## Be4S3O (space group Amm2)
DFT-HSE06 results
remark: doubtful: the cell and its end members may not have kept one structure
mixing enthalpy with respect to P42/mnm BeO and P42/mnm BeS: 200.5 meV per atom